Simulation summary

1. PdBr2 (C2/c), +3.6% shear strain between [001] and [010]: GLLB-SC average electron effective mass 0.60 mₑ
2. GeC3O8 (C2), +4.5% biaxial strain in the (001) plane, other dimensions held: DFT (PBEsol) average electron effective mass 0.93 mₑ
3. Zr2PbSiO8 (I-4): DFT (PBEsol) average electron effective mass 0.81 mₑ
4. W3MoSe8 (P-6m2), +1% biaxial strain in the (0001) plane: PBE+D3(BJ) average electron effective mass 0.54 mₑ
5. ordered W0.5Mo0.5S2, two-dimensional structure: GFN1-xTB (tight binding) average electron effective mass 0.50 mₑ
6. orthorhombic CrVO4 (Cmcm): DFT (PBEsol) (remark: not the ground state) average electron effective mass 0.96 mₑ
7. ordered Bi2Se1.5Te1.5 (Pm, #6), +1.5% (001) biaxial strain: PBE+D3 (remark: doubtful: the k-points may have missed a band edge, or a crossing of bands) average electron effective mass 0.14 mₑ
8. AlBN2 (Pmm2, #25), P = 6 GPa: r2SCAN meta-GGA average electron effective mass 0.62 mₑ
9. ordered W0.5Mo0.5O3 (P2_1/m, #11): DFT (PBE) average electron effective mass 0.59 mₑ
10. Zn10SSe8Te (Cm, #8): PBEsol+D3(BJ) average electron effective mass 0.10 mₑ
11. NbCl2Br2 (Cm, #8): DFT (PBE) average electron effective mass 1.62 mₑ
12. In3GaAl4O12 (R3), at 10 GPa: DFT (PBE) average electron effective mass 0.32 mₑ
13. YSc2Ga2N5 (Imm2): PW91 average electron effective mass 0.33 mₑ
14. HfZrGe2O8 (Amm2), on the lattice of HfZrTi2O8: r2SCAN meta-GGA average electron effective mass 0.26 mₑ
15. rhombohedral BiAlO3 (R3c), +2.4% uniaxial strain along [0001], other dimensions held: DFT (PBEsol) average electron effective mass 0.41 mₑ
16. Al2BiScO6 (P4/mmm, #123): r2SCAN meta-GGA average electron effective mass 1.30 mₑ
17. Zn2SO (Cm, #8), sheared by +4.5% between the [001] and [100] axes: GLLB-SC average electron effective mass 0.21 mₑ
18. InScO3 (C2/m, #12): RPBE average electron effective mass 0.43 mₑ
19. SnSi3O8 (Immm): DFT-LDA average electron effective mass 0.36 mₑ
20. SnZrHf2O8 (I-42m, #121): r2SCAN meta-GGA average electron effective mass 0.92 mₑ
21. NbTaY2O8 (P2, #3), ε_[010] = -1.5%, uniaxial: DFT (PBE) average electron effective mass 3.81 mₑ
22. InAu7O4 (C2/m), +3% biaxial strain in the (100) plane: TPSS (remark: doubtful) average electron effective mass 0.38 mₑ
23. Ruddlesden-Popper ZrSr2O4, uniaxial ε_[001] = -2.4%, ε⊥ = 0: DFT (PBEsol) (remark: doubtful) average electron effective mass 0.51 mₑ
24. TiK2As2 (Ibam, #72): DFT (PBE) average electron effective mass 1.79 mₑ
25. SnSi2O6 (C222, #21), -1.5% (100) biaxial strain: r2SCAN meta-GGA average electron effective mass 0.63 mₑ
26. PbSiPAs (R3m, #160): DFT-LDA average electron effective mass 0.31 mₑ
27. ordered Sn0.2Si0.8C (Cm, #8): GFN1-xTB (tight binding) average electron effective mass 0.43 mₑ
28. PbCsBr2Cl (P4/mmm, #123), +1.6% (100) biaxial strain: WC average electron effective mass 0.21 mₑ
29. GaAl3Cd2S8 (C2, #5), +4.5% (010) biaxial strain: r2SCAN meta-GGA average electron effective mass 0.26 mₑ
30. PbRbI2Br (P4/mmm, #123), P = 4 GPa: DFT (PBE) (remark: doubtful: the gap is so narrow that the bands may be inverted) average electron effective mass 0.05 mₑ
31. ordered Ge0.25Si0.75O2 (P3m1, #156): DFT (PBE) average electron effective mass 0.65 mₑ
32. Ba2H3NO6 (P-62m, #189), ε_[0001] = +2%, uniaxial: PBE+D4 average electron effective mass 4.09 mₑ